Computed values

At the r²SCAN level, a Pd substitutional on Ga in ordered Ga₀.₂₅Al₀.₇₅P [P4̄3m] (ordered phase of the alloy) shows a shortest Pd–P bond length, q = +2 of 2.35 Å, an off-center distance of the Pd dopant, charge state +2 of 0.06 Å, a shortest Pd–P bond length, q = -2 of 2.37 Å and an off-center distance of the Pd dopant, charge state -2 of 0.02 Å.